DFT results

Formula  System  Functional  Remark  ΔH_298 with respect to the isolated reactants [kJ/mol]
gas-phase adduct of RuO(OH)₂F₂ with H₂O preceding protonolysis to RuO(OH)₃F and HF  singlet spin state  PBE0-D3(BJ)//ωB97X-D3(BJ)  not checked against measurements  -31.7